First-principles data

Compound & Symmetry & Functional & Result \\
\hline
rhombohedral MgHf₃Rh₄ & R3̄m & r2SCAN meta-GGA & mean atoms-in-molecules (AIM) basin volume for Mg 5.4 Å3; mean atoms-in-molecules (AIM) basin volume for Hf 13.0 Å3; mean atoms-in-molecules (AIM) basin volume for Rh 22.3 Å3 \\
monoclinic RuBiSb & P2₁/c & r2SCAN meta-GGA & mean atoms-in-molecules (AIM) basin volume for Ru 19.0 Å3; mean atoms-in-molecules (AIM) basin volume for Bi 25.2 Å3; mean atoms-in-molecules (AIM) basin volume for Sb 24.1 Å3 \\
tetragonal Rh₅In₇ & I4mm & r2SCAN meta-GGA & mean atoms-in-molecules (AIM) basin volume for Rh 19.6 Å3; mean atoms-in-molecules (AIM) basin volume for In 19.8 Å3 \\
hexagonal Ca₂Ag₆Ga₃ & P6̄2m & r2SCAN meta-GGA & mean atoms-in-molecules (AIM) basin volume for Ca 14.8 Å3; mean atoms-in-molecules (AIM) basin volume for Ag 22.3 Å3; mean atoms-in-molecules (AIM) basin volume for Ga 21.2 Å3 \\
tetragonal BaAgInGe₂ & I4̄m2 & r2SCAN meta-GGA & mean atoms-in-molecules (AIM) basin volume for Ba 26.9 Å3; mean atoms-in-molecules (AIM) basin volume for Ag 22.9 Å3; mean atoms-in-molecules (AIM) basin volume for In 23.4 Å3; mean atoms-in-molecules (AIM) basin volume for Ge 24.9 Å3 \\
rhombohedral Sn₃S₄ & R3̄m & r2SCAN+rVV10 & mean atoms-in-molecules (AIM) basin volume for Sn 19.2 Å3; mean atoms-in-molecules (AIM) basin volume for S 26.7 Å3 \\
Ca2CdAsP & Cmc21 & r2SCAN+rVV10 & mean atoms-in-molecules (AIM) basin volume for Ca 14.6 Å3; mean atoms-in-molecules (AIM) basin volume for Cd 21.4 Å3; mean atoms-in-molecules (AIM) basin volume for As 35.6 Å3; mean atoms-in-molecules (AIM) basin volume for P 35.5 Å3 \\
hexagonal ScNi₂B & P6₂22 & r2SCAN meta-GGA & mean atoms-in-molecules (AIM) basin volume for Sc 10.3 Å3; mean atoms-in-molecules (AIM) basin volume for Ni 14.2 Å3; mean atoms-in-molecules (AIM) basin volume for B 9.5 Å3 \\
monoclinic Ti₂Fe₃Pt₄ & C2/m & r2SCAN meta-GGA & mean atoms-in-molecules (AIM) basin volume for Ti 9.1 Å3; mean atoms-in-molecules (AIM) basin volume for Fe 11.5 Å3; mean atoms-in-molecules (AIM) basin volume for Pt 19.0 Å3 \\
C7H5ClN2O3 & P21/c & r2SCAN+rVV10 & mean atoms-in-molecules (AIM) basin volume for C 9.1 Å3; mean atoms-in-molecules (AIM) basin volume for H 4.5 Å3; mean atoms-in-molecules (AIM) basin volume for O 16.2 Å3; mean atoms-in-molecules (AIM) basin volume for N 11.9 Å3; mean atoms-in-molecules (AIM) basin volume for Cl 29.0 Å3 \\
monoclinic Sr₆GaN & C2/m & r2SCAN+rVV10 & mean atoms-in-molecules (AIM) basin volume for Sr 35.9 Å3; mean atoms-in-molecules (AIM) basin volume for Ga 71.9 Å3; mean atoms-in-molecules (AIM) basin volume for N 22.7 Å3 \\
orthorhombic SmZn₃ & Pnma & r2SCAN meta-GGA & mean atoms-in-molecules (AIM) basin volume for Sm 19.4 Å3; mean atoms-in-molecules (AIM) basin volume for Zn 18.5 Å3 \\
SrCaRh2Ge2 & P4mm & r2SCAN meta-GGA & mean atoms-in-molecules (AIM) basin volume for Sr 21.5 Å3; mean atoms-in-molecules (AIM) basin volume for Ca 15.9 Å3; mean atoms-in-molecules (AIM) basin volume for Rh 19.4 Å3; mean atoms-in-molecules (AIM) basin volume for Ge 27.4 Å3 \\
orthorhombic ZrV₂Mo & Immm & r2SCAN meta-GGA & mean atoms-in-molecules (AIM) basin volume for Zr 15.4 Å3; mean atoms-in-molecules (AIM) basin volume for V 14.8 Å3; mean atoms-in-molecules (AIM) basin volume for Mo 21.8 Å3 \\
orthorhombic Ba₂Pd₈P & Amm2 & r2SCAN meta-GGA & mean atoms-in-molecules (AIM) basin volume for Ba 23.2 Å3; mean atoms-in-molecules (AIM) basin volume for Pd 19.0 Å3; mean atoms-in-molecules (AIM) basin volume for P 15.6 Å3 \\
tetragonal Ti₂CoPt₂CuAl₂ & P4̄m2 & r2SCAN meta-GGA & mean atoms-in-molecules (AIM) basin volume for Ti 9.3 Å3; mean atoms-in-molecules (AIM) basin volume for Co 14.7 Å3; mean atoms-in-molecules (AIM) basin volume for Pt 26.1 Å3; mean atoms-in-molecules (AIM) basin volume for Cu 14.4 Å3; mean atoms-in-molecules (AIM) basin volume for Al 6.6 Å3 \\
orthorhombic TiTaAl & Pnma & r2SCAN meta-GGA & mean atoms-in-molecules (AIM) basin volume for Ti 11.8 Å3; mean atoms-in-molecules (AIM) basin volume for Ta 22.7 Å3; mean atoms-in-molecules (AIM) basin volume for Al 15.8 Å3 \\
rhombohedral yttrium chromium borate & R32 & r2SCAN+U & mean atoms-in-molecules (AIM) basin volume for Y 12.8 Å3; mean atoms-in-molecules (AIM) basin volume for Cr 7.7 Å3; mean atoms-in-molecules (AIM) basin volume for B 1.4 Å3; mean atoms-in-molecules (AIM) basin volume for O 12.7 Å3 \\
orthorhombic TiIrSn & Pnma & r2SCAN meta-GGA & mean atoms-in-molecules (AIM) basin volume for Ti 11.1 Å3; mean atoms-in-molecules (AIM) basin volume for Ir 22.2 Å3; mean atoms-in-molecules (AIM) basin volume for Sn 20.5 Å3 \\
monoclinic C₂₀H₁₂CuN₂O₄ & C2/c & r2SCAN+rVV10 & mean atoms-in-molecules (AIM) basin volume for N 12.4 Å3; mean atoms-in-molecules (AIM) basin volume for H 6.1 Å3; mean atoms-in-molecules (AIM) basin volume for Cu 10.4 Å3; mean atoms-in-molecules (AIM) basin volume for C 10.3 Å3; mean atoms-in-molecules (AIM) basin volume for O 16.7 Å3 \\
monoclinic Y₆SiP₂Se₃ & C2/m & r2SCAN meta-GGA & mean atoms-in-molecules (AIM) basin volume for Y 15.7 Å3; mean atoms-in-molecules (AIM) basin volume for Si 33.2 Å3; mean atoms-in-molecules (AIM) basin volume for P 31.1 Å3; mean atoms-in-molecules (AIM) basin volume for Se 32.5 Å3 \\
tetragonal Ta₄Nb₃Rh & P4/mmm & r2SCAN meta-GGA & mean atoms-in-molecules (AIM) basin volume for Ta 17.5 Å3; mean atoms-in-molecules (AIM) basin volume for Nb 16.8 Å3; mean atoms-in-molecules (AIM) basin volume for Rh 19.3 Å3 \\
orthorhombic V₆RuIr₅ & Cmmm & r2SCAN meta-GGA & mean atoms-in-molecules (AIM) basin volume for V 9.2 Å3; mean atoms-in-molecules (AIM) basin volume for Ru 16.5 Å3; mean atoms-in-molecules (AIM) basin volume for Ir 18.6 Å3 \\
Mg3Zr5 & Cmmm & r2SCAN meta-GGA & mean atoms-in-molecules (AIM) basin volume for Mg 8.4 Å3; mean atoms-in-molecules (AIM) basin volume for Zr 30.8 Å3 \\